| Compound | Symmetry | Case | Functional | Remark | Nearest-neighbor distance of S at the dislocation core, charge state +1 [Å] | q_Löwdin(S) at the dislocation core, defect charge q = +1 [e] | Hirshfeld moment on the S atom at the dislocation core (q = +1) [Bohr magnetons] | Core-centre distance of the minimum-energy site, charge +1 [Å] | ΔV/V (Voronoi) of its most favorable site in the clean core (q = +1) [%] |
|---|---|---|---|---|---|---|---|---|---|
| Si | Fd-3m | S substituting for Si at the Lomer dislocation, Burgers vector 1/2⟨110⟩, line along ⟨110⟩, glide plane (001), core structure: 5/7 ring, one defect per 15.4 Å of line | r2SCAN meta-GGA | the crystal between the cell's cores is strongly sheared | 2.25 | -0.09 | 0.04 | 5.2 | 1.9 |